First-principles data

When CaLa<sub>3</sub>Cd<sub>4</sub>Si<sub>4</sub> [C2/m, #12] is calculated with r²SCAN, the average distance from La to its 12 nearest neighbors is 3.361 Å and the average distance from Ca to its 12 nearest neighbors is 3.367 Å.